According to r2SCAN+rVV10, Th2SnSi3 (Imm2) has a volumetric mass density of 8.05 g/cc, an E$_{hull}$ (compound itself excluded from the hull) of 117 meV/atom, a cohesive energy of 5.65 eV per atom and a DOS at E$_F$ of 0.58 per eV per atom.

At the r2SCAN+rVV10 level, CaAu$_2$O$_4$ (calcium gold oxide) (#88) shows a volumetric mass density of 9.24 g/cc, an E$_{hull}$ (compound itself excluded from the hull) of -219 meV/atom and a cohesive energy of 4.31 eV per atom.

At the GGA-PBEsol level, Th$_2$RuPdPb intermetallic (#26) shows a volumetric mass density of 12.71 g/cc and a DOS at E$_F$ of 0.64 per eV per atom.

According to r²SCAN, YPd$_2$Ga$_3$ intermetallic (#191) has a volumetric mass density of 8.19 g/cc, an E$_{hull}$ (compound itself excluded from the hull) of 7 meV/atom, a cohesive energy of 4.26 eV per atom and a DOS at E$_F$ of 0.32 per eV per atom.